First-principles data

formula & space group & system & method & remark & result \\
\hline
ZrPt7Si2 & I4/mmm & (100) surface, 7.9 Å film & r2SCAN+rVV10 & - & theoretical band gap 0.00 eV \\
Sr₃SiO₅ & P4/ncc, No. 130 & rhenium at the strontium position (6-fold site), 1 out of 12 & DFT-PBEsol & - & net spin moment of the cell 5 μB \\
Mg₂ZrRh & F4̄3m, No. 216 & neutral rhodium-site vacancy, 32 atoms/cell & DFT (r2SCAN) & - & mean outward shift of the defect site's first shell of neighbours 0.045 Å; largest shift of a host atom 0.075 Å \\
FeCo4Ni3 & R3m & (11-20) surface, 3.7 Å film & DFT (r2SCAN) & - & work function 4.21 eV \\
SrRuCuO5 & C2/c & neutral Sr vacancy, 32-atom cell & DFT (r2SCAN) & - & mean outward shift of the defect site's first shell of neighbours 0.072 Å; largest shift of a host atom 0.257 Å \\
LaSO & Cmce, No. 64 & (110) face, thickness t = 10.7 Å & PBEsol+D3(BJ) & - & electron affinity 1.69 eV \\
CsCdTlCl₆ & P312, No. 149 & (112̄0) face, thickness t = 6.8 Å & hybrid DFT (HSE06) & - & mean distance to the nearest neighbour 2.568 Å; distance between the film's outermost nuclei 6.877 Å; shortest distance between two atoms 2.382 Å \\
Zr₂MoN₃ & C2/m, No. 12 & neutral zirconium-site vacancy (site 1 of 2), 36 atoms/cell & hybrid DFT (HSE06) & - & density of states within about 0.4 eV of the Fermi level 0.263 states/eV per atom \\
MgCdZn₃Te₅ & Imm2, No. 44 & (100) face, thickness t = 6.6 Å & PET-MAD-S 1.6 (machine-learned potential) & - & surface energy 0.37 J/m² \\
Ba₂TlNbO₆ & R3̄, No. 148 & neutral barium-site vacancy, 40-atom cell, μi = μi(pure element) & hybrid DFT (HSE06) & doubtful: it includes the strain energy of another functional's geometry & formation energy 10.43 eV \\
Cu₂HgSnS₂Te₂ & Fmm2, No. 42 & silver at the mercury position, 1 out of 4 & DFT (r2SCAN) & - & lattice constant a 8.257 Å; lattice constant b 8.370 Å; lattice constant c 11.76 Å; mean distance from the doped site to its 4 nearest neighbours 2.663 Å; change in volume per atom -0.966 % \\
ZrAgZn₂ & Fm3̄m, No. 225 & - & DFT-PBEsol & - & lowest optical phonon at the zone centre (negative if imaginary) 128.1 cm⁻¹ \\